DFT results

monoclinic CsNiO2 (C2/m) by r²SCAN → bulk modulus B_0 36 GPa
cubic HfWTc2 (Fm-3m), (100)-oriented surface by r²SCAN → surface energy 3.20 J/m2
monoclinic Rb2SiS3 (C2/m) by r²SCAN → E_form -1.31 eV atom⁻¹
monoclinic Ho2GaSi (P2_1/m) by r²SCAN (remark: 4f levels left out) → calculated E_gap 0.00 eV
tetragonal CdIn2GeN4 (I-42m) by r²SCAN+rVV10 → shear modulus μ 62 GPa, E-modulus 165 GPa
AgZnInTe3 (Cm), (51-2) surface by r²SCAN+rVV10 → surface energy 0.40 J/m2
tetragonal LiAu4F5 (I4) by r²SCAN+rVV10 → net spin moment 0.00 Bohr magnetons per atom
orthorhombic POClF2 (Pnma), (101)-oriented surface by r²SCAN+rVV10 → surface energy 0.09 J/m2
orthorhombic Zr3S4 (Amm2) by r²SCAN → atomic volume 20.0 Å³/atom
tetragonal Sr2NiNbO6 (I4/m), (121)-oriented surface by r²SCAN → surface energy 1.08 J/m2
Lu2MnSe4 (Fd-3m) by HSE06 → calculated E_g (direct) 2.17 eV, calculated energy gap including spin-orbit interaction 2.06 eV
hexagonal EuTl3 (P6_3/mmc) by r²SCAN → shear modulus μ 8 GPa, E-modulus 22 GPa
In2BiSb (I-42d) by the relaxation of a second structure type (r²SCAN+rVV10) → ΔE_g (DFT) for the transition to the α-NaFeO2-type phase 0.00 eV, volume change on transformation to the α-NaFeO2-type structure -20.2 %
orthorhombic Ag2MnSnS4 (Pmn2_1) by r²SCAN → atomic volume 23.6 Å³/atom
orthorhombic Cu2VO5 (Pnnm) by HSE06 → E_form -1.31 eV atom⁻¹
monoclinic Fe5Co4Ge (C2/m), (201)-oriented surface by r²SCAN → vacuum work function 4.28 eV